DFT results

compound; space group; case; theory; remark; isotropic ¹¹⁹Sn hyperfine coupling a [MHz]; axial ¹¹⁹Sn hyperfine coupling b (A∥ = a + 2b) [MHz]
tetragonal rutile SnO2; -; tantalum–gallium complex (Ta_{Sn}–Ga_{Sn}), charge +1, spin 1/2, about Cs symmetry, nucleus: Sn with 6 O at 2.00 to 2.19 Å, 2.19 Å from the atom with the most spin; HSE06; the isotropic part lacks core polarization; 107; 4.82
cubic GaAs; -; hydrogen–tin complex (H_{i}–Sn_{Ga}), charge +1, spin 1/2, about C3v symmetry, nucleus: Sn with 4 As at 2.60 to 2.95 Å, part of the defect and with the most spin; r2SCAN on HSE06 geometries; "this charge is never the stable one; the isotropic part lacks core polarization"; -3991; -273
alpha-quartz SiO2; P3_221; tin–hafnium complex (Sn_{Si}–Hf_{Si}), charge -1, spin 1/2, about C1 symmetry, nucleus: Sn with 4 O at 1.99 to 2.06 Å, part of the defect and with the most spin; DD-PBE0 on HSE06 geometries; "a lower, rearranged state exists; the isotropic part lacks core polarization"; -14479; -245